[r2SCAN] orthorhombic CaMg4Cu (Pmma): L* = 92, redness (a*) = -1, CIE b* = 0.00, colour coordinate C* (CIELAB) = 1
[HSE06] monoclinic (NH4)2C4O4 (C2/m): computed minimum direct band gap = 4.50 eV, bandgap calculated with spin–orbit coupling (SOC) = 4.37 eV